formula	symmetry	system	theory	E_vac − EF [eV]
tetragonal Fe9Si (iron silicide)	No. 123	(105)-oriented surface	DFT (r2SCAN)	4.8
hexagonal Mn5FeGe3 (manganese iron germanide)	No. 193	(11-20)-oriented surface	DFT (r2SCAN)	4.5
tetragonal CeCoB4 (cerium cobalt boride)	No. 123	(101)-oriented surface	DFT (r2SCAN)	3.5
orthorhombic Na2YbMgS3 (sodium ytterbium magnesium sulfide)	No. 62	(103)-oriented surface	DFT (r2SCAN)	2.8
Nd2Fe3CoSi4	C222	(010) surface	DFT (r2SCAN)	2.1
hexagonal Ti5MnSb3 (titanium manganese antimonide)	No. 193	(10-10)-oriented surface	DFT (r2SCAN)	4.2
FeSi	P21/c	(104) surface	DFT (r2SCAN)	4.6
hexagonal YSc2Bi2Te (yttrium scandium bismuth telluride)	No. 194	(10-10)-oriented surface	DFT (r2SCAN)	3.8
(0001) rhombohedral Tb2SI2 surface	No. 166	-	r2SCAN+rVV10	3.7
rhombohedral cobalt monoboride (CoB)	No. 166	(01-12)-oriented surface, no spin	DFT (r2SCAN)	5.1
cubic TiBe intermetallic	No. 221	(111)-oriented surface	DFT (r2SCAN)	3.9
tetragonal Mn3Pd intermetallic	No. 115	(111)-oriented surface	DFT (r2SCAN)	4.4
tetragonal FePd2Ga7 intermetallic	No. 139	(001)-oriented surface	DFT (r2SCAN)	4.3
hexagonal MoRu3 intermetallic	No. 194	(10-10)-oriented surface	DFT (r2SCAN)	4.7
Ti3W5Ru2	P4/mmm	(112) surface	DFT (r2SCAN)	4.4
orthorhombic InSn2As (indium tin arsenide)	No. 59	(111)-oriented surface	r2SCAN+rVV10	4.1